Calculated properties

Calculations on La9In5S21 [R3] with r2SCAN yield a mean electron effective mass of 2.70 electron masses.
With r2SCAN, we obtain for SrZrTeO6 [P-31c] a mean electron effective mass of 0.84 electron masses.